Calculated properties

formula	space group	theory	result
Cs2LiGdAt6	Fm-3m, cubic	r²SCAN+rVV10	magnitude of the Gd spin magnetic moment with spin-orbit coupling 6.99 μ_B
LaMg5Ni	Cmcm, orthorhombic	r2SCAN	mean Bader charge on lanthanum atoms 0.97 e; mean Bader charge on magnesium atoms 0.49 e; mean Bader charge on nickel atoms -3.44 e
Y6MoSb2	P-62m, hexagonal	r²SCAN+rVV10	mean atomic volume 27.8 Å³/atom
Hf5Ni2Ir	I4/mcm, tetragonal	r2SCAN	density of electronic states at ε_F 0.94 per eV per atom
La3Ni7Cu2	R-3m, rhombohedral	r2SCAN	spectral width of the hyperbolic regime 0.00 eV; absorptive part ε_2 of the interband dielectric function averaged from 800 to 2500 nm 44
C22H42	P-1, triclinic	r²SCAN + SOC	valence-band spin splitting Δ_v 0.00 meV; valence-band spin-splitting strength α_v 0.00 eV Å; CB spin splitting 0.00 meV; k-linear conduction-band spin-splitting coefficient 0.00 eV Å
CrNi4	I4/m, tetragonal	r2SCAN	mean atomic volume 10.8 Å³/atom
CuGeO3	C2/m, monoclinic	r²SCAN+U+rVV10	O 2p orbital occupancy per atom 5.0; O 2p-band center vs. VBM (occupied states) -3.02 eV
RuIr5Ga4	P4/mmm, tetragonal	r2SCAN	wavelength at the reflectance minimum 440 nm; reflectance at the local minimum of the reflection spectrum 50 %
Zr2PtAu	P2_1/m, monoclinic	r2SCAN	product of resistivity and electron mean free path along the least favourable axis 25.5 ×10⁻¹⁶ Ω m²
PbMn2F8	I-42m, tetragonal	r²SCAN+U	m*_DOS (electrons) 5.5 m₀; N_c at 300 K 3.2e+20 per cm³; E(next same-spin CB) − E(lowest CB) 0.00 eV; energy of the opposite-spin conduction band minimum above the CBM 2.13 eV; effective mass of holes 5.7 m₀; valence band DOS mass 4.9 m₀
NiAuO2	P6_3/mmc, hexagonal	r²SCAN+U	mean Bader charge on nickel atoms 1.41 e; mean Bader charge on gold atoms 0.59 e; mean Bader charge on oxygen atoms -1.00 e